First-principles data

r2SCAN+rVV10 predicts that SiH4 on O-precovered Pt(111) (quarter monolayer, fcc hollows, 2×2 periodicity) (non-dissociative adsorption, θ = 0.94 nm⁻²) (remark: at best metastable, as a reacted form is lower in r2SCAN+rVV10) has a minimum nonbonded Si(ads)···Pt(surf) distance of 3.70 Å and a largest change in silicon-hydrogen bond length on adsorption of 0.005 Å.